Simulation summary

SiBr3CH3* → SiBr2CH3* + Br* on the Si/Ti-terminated C54-TiSi2(131) surface (lattice parameters a < b < c) was studied in harmonic transition-state theory on r2SCAN+rVV10//rev-vdW-DF2 (remark: the same calculation in rev-vdW-DF2 missed its lab check on barriers), where its lg(k_fwd/s⁻¹) at 200 °C equals 11.5, its lg(k_fwd/s⁻¹) at 300 °C equals 11.8, its lg(k_fwd/s⁻¹) at 400 °C equals 12.0, its log10 of the site-normalized backward rate constant in s⁻¹ at unit coverages, 300 °C equals -8.9 and its common logarithm of the reaction probability per molecule striking the surface from the gas at 300 °C equals 0.0.